Calculated properties

When LiMgPdSn-type CrFeCoGa is calculated with r2SCAN (remark: doubtful), the density of electronic states g(E) within roughly 0.4 eV on either side of the Fermi level is 0.480 states/eV per atom, the degree of spin polarisation around EF is 64.94 % and the largest on-site spin moment is 2.538 μB.
When a substitutional antimony impurity at the iridium site (Sb_Ir) in Cs2IrClBr5 (I4mm) (site fraction 1/4) is calculated with r2SCAN, the density of electronic states g(E) within roughly 0.4 eV on either side of the Fermi level is 0.520 states/eV per atom, the degree of spin polarisation around EF is -34.85 %, the net magnetic moment of the simulation cell (spin only) is 2.02 μB and the largest on-site spin moment is 0.413 μB.